According to r2SCAN, an O atom (bonded to 2 In, 1 Ga and 1 Zn; 2.60 Å from the defect) at an O vacancy (charge +2; the missing O was bonded to 2 In and 2 Zn; nearest metals In at 2.4 Å, Zn at 2.4 Å, Zn at 2.5 Å, In at 2.7 Å and Ga at 3.4 Å) in amorphous InGaZnO4 of low density (5.24 g/cm³) (remark: not checked against measurements; a learned potential made the glass; without the cell's charged background, about 0.2 eV higher per unit of positive charge; with the core hole its sign may differ) has an initial-state ΔBE(O 1s) vs. the O mean in the defect-free film of 0.58 eV and an initial-state O 1s core-level binding energy shift relative to the same atom in the defect-free structure of 0.41 eV.